First-principles data

Task: estimate the DFT-LDA result for AuGa (Pnma).
Answer: incompressibility 119 GPa

Q: What does r²SCAN+U, by a search for non-collinear orders give for KNa2FeO3 (Pnma)?
A: The net magnetisation with non-collinear spins allowed is 0.00 μB per formula unit.